Computed values

CsK₃Mg₂Pb₂ (Pm, monoclinic), substitutional scandium on the magnesium site (Sc_Mg), 1 in 8 by r2SCAN+rVV10 (remark: doubtful: it includes the strain energy of another functional's geometry) -> substitution energy 1.14 eV
Ba₂Cu₄Ge₃Sn (P4̄m2, tetragonal), neutral barium vacancy defect (Vac_Ba), 30-atom cell by r2SCAN -> mean outward shift of the defect site's first shell of neighbours -0.067 Å, largest shift of a host atom 0.217 Å
Ag₂BaGaSn(100) (P4/nmm, tetragonal), 11.8 Å film by vdW-DF3-opt2 -> work function 3.77 eV
Co₄Ge₃SiV₄ (P4̄3m, cubic) by PBEsol -> theoretical band gap 0.61 eV
AuSb (Fm3̄m, cubic), neutral interstitial argon atom (Arᵢ), 32-atom cell by HSE06 (remark: doubtful: the cells may differ in a second way, such as a distortion that only some of them made, so their differences needn't come from the stated change) -> density of states within about 0.4 eV of the Fermi level 0.317 states/eV per atom
TiNb4 (C2/m), (100) surface, 6.7 Å film by PBEsol -> density of states within about 0.2 eV of the Fermi level 1.280 states/eV per atom
Pt2AuPd5 (I4/mmm) by PET-OMAD-S (machine-learned potential) -> elastic constant C44 73.04 GPa, highest zone-centre vibration of the computed cell 227.8 cm⁻¹, Poisson's ratio (Hill average) 0.393, longitudinal speed of sound in a polycrystal 4.156 km/s, transverse speed of sound in a polycrystal 1.744 km/s, elastic Debye temperature 238.6 K
IrNi₂Ru₄ (P3m1, trigonal) by HSE06 -> density of states within about 0.4 eV of the Fermi level 0.692 states/eV per atom, shear modulus (Hill average) 143.9 GPa, Young's modulus (Hill average) 374.9 GPa, elastic constant C11 555.1 GPa, elastic constant C12 217.4 GPa, elastic constant C13 182.2 GPa
AlPd₂Sr (R3̄m, rhombohedral) by PBEsol -> density of states within about 0.2 eV of the Fermi level 0.467 states/eV per atom, mean Fermi velocity 6.333 10⁵ m/s, shear modulus (Hill average) 27.39 GPa, Young's modulus (Hill average) 71.68 GPa, elastic constant C11 125.6 GPa, elastic constant C12 54.78 GPa
La4YGa5 (P4/mmm), (110) surface, 10.3 Å film by HSE06 (remark: doubtful: it includes the strain energy of another functional's geometry) -> surface energy 0.92 J/m2
GeCu2O4 (Fddd), Te substituting for Ge, 1 in 4 by PBEsol (remark: not the ground state) -> lattice constant a 7.995 Å, lattice constant b 7.807 Å, lattice constant c 10.18 Å, mean distance from the doped site to its 4 nearest neighbours 2.032 Å, change in volume per atom 3.428 %
CSi₂Sn₃ (Cm, monoclinic) by PBEsol -> volume 21.0 Å³/atom
Ga2AlB5N8 (R3m), C substituting for N (site 6 of 8), 3.12% C by r2SCAN+rVV10 (remark: doubtful) -> net spin moment of the cell 0.355 μB, largest spin moment on one atom 0.105 μB
Ga₂Ni₅Si(100) (I4/mmm, tetragonal), 9.1 Å film by PBEsol -> work function 4.84 eV
Bi₂La₈Sb₅Si (I4̄2d, tetragonal), far pair by HSE06 (remark: doubtful: it includes the strain energy of another functional's geometry) -> interaction energy of the pair (negative for attraction) 0.042 eV
In₃MgPd₄ (I4/mmm, tetragonal), substitutional zinc on the magnesium site (Zn_Mg), 1 in 4 by PBEsol -> density of states within about 0.4 eV of the Fermi level 0.350 states/eV per atom
Cu₂Ge₂Mg₂Y (R3̄m, rhombohedral), substitutional arsenic on the germanium site (As_Ge), 1 in 14 by LDA -> density of states within about 0.4 eV of the Fermi level 0.233 states/eV per atom
Ti2NAs (R3m), (11-20) surface, 7.8 Å film by r2SCAN -> mean distance to the nearest neighbour 2.131 Å, distance between the film's outermost nuclei 7.387 Å, shortest distance between two atoms 1.937 Å
La₅Mg₄Sr (P4/mmm, tetragonal), neutral antisite magnesium on the lanthanum sublattice (Mg_La) (13-fold site), 40-atom cell by r2SCAN -> density of states within about 0.4 eV of the Fermi level 1.099 states/eV per atom
AlCr₄CuSe₈ (F4̄3m, cubic), substitutional iodine on the selenium site (I_Se) (next to 3 Cr and 1 Cu), 12.5% I by LDA (remark: doubtful: the moment doesn't fit the electron count, so bands are partly filled on this k-mesh) -> net spin moment of the cell 12.62 μB, largest spin moment on one atom 2.900 μB
AgAl₃Zr₁₂ (P4/mmm, tetragonal), neutral antisite aluminum on the zirconium sublattice (Al_Zr) (site 5 of 5), 32-atom cell, from the pure elements by HSE06 (remark: doubtful: it includes the strain energy of another functional's geometry) -> formation energy -0.18 eV
BiC₃Ti₄ (R3̄m, rhombohedral), neutral titanium vacancy defect (Vac_Ti) (6-fold site), 32-atom cell, from the pure elements by r2SCAN+SOC (remark: doubtful: it includes the strain energy of another functional's geometry) -> formation energy 6.68 eV
AgCoCu₄(110) (P4mm, tetragonal), 5.5 Å film by HISS (remark: doubtful) -> spin polarisation near the Fermi level 21.05 %
AlN₆Sc₃Y₂ (C2, monoclinic), neutral aluminum vacancy defect (Vac_Al), 48-atom cell, from the pure elements by LDA (remark: doubtful: it includes the strain energy of another functional's geometry) -> formation energy 6.76 eV